Task: estimate the r²SCAN+rVV10 result for Fm-3m La(111) on top of P63/mmc MoS2(0001).
Answer: shortest nearest-neighbour distance across the interface 2.89 angstrom and interface dipole barrier -1.44 eV

Q: What does r²SCAN+rVV10 give for Pm-3n Mo3Si(110) on top of Pnma Ca3SiO(100)?
A: The shortest nearest-neighbour distance across the interface is 2.61 angstrom and the interface dipole barrier is 2.13 eV.

Task: estimate the r²SCAN+rVV10 result for Fm-3m Ni(100) on top of Fm-3m BaO(100).
Answer: shortest nearest-neighbour distance across the interface 1.94 angstrom and interface dipole barrier 2.89 eV

Q: What does r²SCAN+rVV10 give for Pm-3m TbMg(100) on top of F-43m BeS(110)?
A: The shortest nearest-neighbour distance across the interface is 2.60 angstrom and the interface dipole barrier is -1.12 eV.

Task: estimate the r²SCAN+rVV10 result for Pm-3m MgPd(110) on top of Fd-3m Ge(110).
Answer: shortest nearest-neighbour distance across the interface 2.48 angstrom and interface dipole barrier -0.626 eV

Q: What does r²SCAN+rVV10 give for P6/mmm SrPd5(0001) on top of C2/c Ta2O5(100)?
A: The shortest nearest-neighbour distance across the interface is 2.12 angstrom and the interface dipole barrier is -0.814 eV.

Task: estimate the r²SCAN+rVV10 result for P63/mmc VP(10-10) on top of F-43m CdSe(110), fit 2.
Answer: shortest nearest-neighbour distance across the interface 2.59 angstrom and interface dipole barrier 0.171 eV

Task: estimate the r²SCAN+rVV10 result for Fm-3m Al(111) on top of I4/mcm Ba3SiO5(112).
Answer: shortest nearest-neighbour distance across the interface 1.77 angstrom and interface dipole barrier 2.17 eV

Task: estimate the r²SCAN+rVV10 result for Fm-3m Au(111) on P21/c BaO2H2(001).
Answer: shortest nearest-neighbour distance across the interface 2.22 angstrom and interface dipole barrier 1.73 eV

Task: estimate the r²SCAN+rVV10 result for I-42m V3S(110) on top of I-42d MgSiAs2(110).
Answer: shortest nearest-neighbour distance across the interface 2.47 angstrom and interface dipole barrier -0.837 eV

Task: estimate the r²SCAN+rVV10 result for P63/mmc Mg(10-10) on top of P63mc GaN(10-10).
Answer: shortest nearest-neighbour distance across the interface 2.01 angstrom and interface dipole barrier -1.22 eV

Task: estimate the r²SCAN+rVV10 result for P213 CoSi(100) on I4/mmm Sr3Ti2O7(001).
Answer: shortest nearest-neighbour distance across the interface 1.68 angstrom and interface dipole barrier 2.67 eV